First-principles data

We ran HISS on V_O with added Cl near the a-HfO2/a-In2O3 interface (in the amorphous HfO2, 2.0 Å away from interface 1) (remark: one site in one model; a metastable level in HSE06; the same calculation in HSE06 missed its lab check) and found that its transition level above valence band of amorphous In2O3 (+2/+1) is 1.42 eV.